rev-vdW-DF2 run on VSbO₃ (P4mm, #99) (remark: not the ground state) finished: mass density = 6.052 g/cm3, average nearest-neighbor distance = 1.989 Å, unit-cell parameter a = 3.996 Å, lattice parameter c = 3.792 Å, mean distance d_avg of the 5 nearest atoms from the V site = 1.964 Å
DFT-r2SCAN run on RuCo₂Ni (P3m1, #156) finished: electronic DOS in a window of about ±0.2 eV centered on the Fermi energy = 1.031 states/eV per atom, average electron speed at the Fermi level = 2.916 10⁵ m/s, electron spin polarization in an energy window around E_F = -27.38 %, maximum spin magnetic moment on a single atom = 1.982 μB
DFT (LDA) run on ScTeCl, two-dimensional (2D) nanosheet finished: unit-cell parameter a = 4.306 Å, lattice parameter b = 5.932 Å, average nearest-neighbor distance = 2.414 Å, thickness d from the bottommost to the topmost atom = 5.732 Å, distance from tellurium to the closest atom in its first coordination shell = 2.775 Å, longest Te–neighbour distance in the first coordination sphere = 2.785 Å
DFT (LDA) run on Hf₃VS₈ (P3̄m1, #164), +2% equibiaxial strain in (0001), other strain components zero finished: magnetization M = 0.08 μB/atom
optB88-vdW run on Hf₂TaC₃ (C2/m, #12) finished: electronic DOS in a window of about ±0.4 eV centered on the Fermi energy = 0.233 states/eV per atom
PET-OMat-S (machine-learned potential) run on Sn₃As₄ (P4̄3m, #215) finished: v_L (polycrystal) = 3.739 km s⁻¹, speed of sound (shear waves, polycrystal) = 2.291 km s⁻¹, Debye temperature Θ_D from the average sound velocity = 244.8 K
DFT-PBEsol run on ordered Hf₀.₇₅Ti₀.₂₅O₂ (Cmmm, #65), in the unit cell of Hf₃ZrO₈ (remark: without LO-TO splitting) finished: ω_max(Γ) = 668 1/cm
DFT-PBE run on Pb₆SSe₂Te₃ (C2, #5), biaxial ε_∥ = +1.6%, (100) plane finished: m_e* = 0.17 m_e